Q: What does PBE+D3(BJ) give for a neutral Ti vacancy (site 2 of 2) in Ti2N2ClBr (space group R3m) (24-atom cell) (remark: doubtful)?
A: The net spin magnetic moment per cell is 0.248 μ_B and the largest local spin magnetic moment μ_spin is 0.033 μ_B.

Q: What does rVV10 give for SnGe3S2Se2 (space group Pm)?
A: The calculated largest eigenvalue gap in the neighborhood of the Fermi level is 0.934 eV and the calculated highest occupied to lowest unoccupied eigenvalue gap is 0.934 eV.

Q: What does HSE06@PBE give for a sheet of SnPtS4 (space group P2/m) (4 layers)?
A: The E_vac − E_VBM is 6.39 eV.

Q: What does revPBE give for a (010)-oriented surface of BiSb₃SeTe₅ (space group Cm, monoclinic) (thickness t = 8.5 Å)?
A: The E_vac − E_VBM is 4.87 eV.

Q: What does r2SCAN give for a (010)-oriented surface of Mg₂CdZn₂Te₅ (magnesium cadmium zinc telluride) (space group Imm2, orthorhombic) (thickness t = 4.4 Å)?
A: The specific surface energy is 0.28 J m⁻².

Task: estimate the PBE result for a (0001)-oriented surface of hcp copper (thickness t = 6.3 Å) (remark: doubtful).
Answer: density of states N(E) averaged over approximately E_F ± 0.2 eV 0.361 states/eV per atom

Q: What does PET-OMat-S (machine-learned potential) give for Te substituting for As in SrAuAs (space group Cmcm) (under +3% of biaxial strain in the (10-10) plane (on the ordered crystal's own axes), 1 in 8)?
A: The substitution energy is -0.21 eV.

Q: What does LDA give for PdPTe (space group Cm)?
A: The volume is 19.2 A^3/atom.

Task: estimate the PBEsol result for a neutral O vacancy (site 8 of 8) in Al2TaNbO8 (space group Cm) (36-atom cell, from the pure elements).
Answer: ΔE_f 6.43 eV

In experiments on the (110) surface of GaSb (F-43m), the ionisation energy is 4.76 eV (single crystal, (110) face, photoelectric threshold).
Q: What does HSE06 give for a (110)-oriented surface of zincblende gallium antimonide (space group F-43m, cubic) (thickness t = 8.6 Å)?
A: The E_vac − E_VBM is 4.91 eV.

Task: estimate the r2SCAN+SOC result for Pb₂CGe (space group R3m, rhombohedral) (remark: doubtful: it includes the strain energy of another functional's geometry).
Answer: E_f 1.00 eV atom⁻¹

Experiment gives ZrO2 (phase not stated) an electron affinity of 2.07 eV.
Q: What does HSE06 give for a (100)-oriented surface of tetragonal zirconia (thickness t = 7.2 Å)?
A: The electron affinity is 1.96 eV.

Task: estimate the PBE result for a (11-20)-oriented surface of wurtzite indium nitride (thickness t = 3.6 Å).
Answer: average distance from each atom to its closest neighbor 2.074 Å, height difference between the highest and lowest nuclei in the film 1.843 Å and minimum interatomic distance 2.074 Å

Task: estimate the PBE result for a (0001)-oriented film of intermetallic Fe₃Ni₂ (approximately 8 Å thick, {111} in cubic notation, with ruthenium replacing the outermost iron) (remark: doubtful).
Answer: density of states N(E) averaged over approximately E_F ± 0.2 eV 1.134 states/eV per atom

Task: estimate the LDA result for a neutral missing Cr atom in chromium sulfide bromide (CrSBr) (space group Pmmn, orthorhombic) (36 atoms per supercell, pure elements as reference) (remark: doubtful: it includes the strain energy of another functional's geometry).
Answer: ΔE_f 2.75 eV

Q: What does HSE06@PBE give for a (110)-oriented surface of SnPtSe₄ (tin platinum selenide) (space group Imma, orthorhombic) (thickness t = 10.9 Å)?
A: The electron affinity is 5.12 eV.

Q: What does r2SCAN give for substitutional Al on the As site in NbSiAs (space group P4/nmm, tetragonal) (1 out of 8)?
A: The density of states N(E) averaged over approximately E_F ± 0.4 eV is 0.247 states/eV per atom.

Task: estimate the r2SCAN result for substitutional Cu on the Hg site in cubic mercury telluride (space group F-43m, cubic) (1 out of 16).
Answer: a-axis lattice constant 6.519 Å, mean dopant–neighbour distance over the 4 closest atoms 2.579 Å and relative change in volume per atom -2.522 %

Q: What does PBEsol give for Pb substituting for Al in alpha-LiAlO2 (space group R-3m) (under +1% of biaxial strain in the (0001) plane ({111} on the underlying cubic axes), 1 in 13)?
A: The a-axis lattice constant is 2.831 Å, the unit-cell parameter c is 14.38 Å, the mean dopant–neighbour distance over the 6 closest atoms is 2.215 Å and the relative change in volume per atom is 1.589 %.

Task: estimate the r2SCAN result for hafnium silicate (HfSiO₄) (space group P-42₁m, tetragonal).
Answer: calculated smallest direct gap 3.715 eV

Q: What does PBEsol give for Sn substituting for In (next to 4 P) in In5N2P2As (space group I-4m2) (10% Sn)?
A: The a-axis lattice constant is 3.945 Å, the unit-cell parameter c is 27.77 Å, the mean dopant–neighbour distance over the 4 closest atoms is 2.500 Å and the relative change in volume per atom is 0.678 %.

Q: What does PBE+U give for a neutral interstitial H atom in tetragonal perovskite barium titanate (40-atom supercell)?
A: The net spin magnetic moment per cell is 1 μ_B and the largest local spin magnetic moment μ_spin is 0.392 μ_B.

Task: estimate the GLLB-SC result for a 2D sheet of SnPtS₂Se₂ (space group Pm, monoclinic) (1 ML).
Answer: calculated smallest direct gap 1.951 eV

Task: estimate the GLLB-SC result for Sn2Ge2SSe3 (space group Pm).
Answer: electron effective mass m* 0.32 m_0

When HfTiO4 (orthorhombic, Pbcn) is measured, the optical gap is 3.42 eV (film, as deposited, indirect allowed transition, XPS Hf:Ti 0.48:0.52, optical absorption).
Q: What does r2SCAN give for the (100) surface of HfTiO4 (space group Pmma) (7.8 Å film)?
A: The calculated band gap is 2.80 eV.

Q: What does PBE give for substitutional Ag on the Ni site in intermetallic FeNi₄ (space group C2/m, monoclinic) (1 out of 24)?
A: The substitution energy is 1.15 eV.

Q: What does PBEsol give for a (11-20)-oriented surface of Pb₃SSeTe (space group P3m1, trigonal) (thickness t = 8.6 Å)?
A: The electron affinity is 3.64 eV.

Task: estimate the r2SCAN result for Bi substituting for Te (site 2 of 3) in Pt4Te7S (space group P3) (1 in 21) (remark: doubtful: it includes the strain energy of another functional's geometry).
Answer: substitution energy -0.11 eV

Task: estimate the optB88-vdW result for a (001)-oriented surface of intermetallic CaAgZn (space group C2/m, monoclinic) (thickness t = 15.9 Å).
Answer: electron work function 2.31 eV

Q: What does PBEsol give for a (100)-oriented surface of LaPd₂Ge₂ (lanthanum palladium germanide) (space group I4/mmm, tetragonal) (thickness t = 8.7 Å)?
A: The density of states N(E) averaged over approximately E_F ± 0.2 eV is 0.630 states/eV per atom.

Q: What does PBEsol give for GeCSi₆ (space group Cm, monoclinic)?
A: The E_f is 0.18 eV atom⁻¹.

Task: estimate the PBEsol result for substitutional B on the C site in B1 germanium carbide (1 out of 16).
Answer: substitution energy -0.26 eV